Crystal & Symmetry & Theory & Result \\
\hline
CrMnSbF6 & #15 & r²SCAN+U & maximum spin moment within an atomic sphere 4.22 μB \\
NbMoSi & Pnma & r2SCAN meta-GGA & distance between the nearest molybdenum and silicon atoms 2.47 angstrom; distance between the nearest niobium and silicon atoms 2.63 angstrom \\
ZnScY & #107 & r2SCAN meta-GGA & formation energy from the elements -0.23 eV atom⁻¹ \\
CrNaP2S6 & #14 & r2SCAN meta-GGA & electron band mass 13.00 m0 \\
Sn2Na5 & #166 & r2SCAN meta-GGA & average imaginary part of the interband relative permittivity (800–2500 nm) 11 \\
Ba3SrIr2O9 & C2/c & r2SCAN meta-GGA & average QTAIM atomic volume of Ba 23.9 Å^3; average QTAIM atomic volume of Sr 14.8 Å^3; average QTAIM atomic volume of Ir 11.0 Å^3; average QTAIM atomic volume of O 13.7 Å^3 \\
Cu5O10P2 & #2 & r2SCAN meta-GGA & mean net atomic charge of Cu from Bader analysis 1.22 e; mean net atomic charge of P from Bader analysis 3.87 e; mean net atomic charge of O from Bader analysis -1.39 e \\
PdLaGe & #109 & r2SCAN meta-GGA & formation energy from the elements -1.01 eV atom⁻¹ \\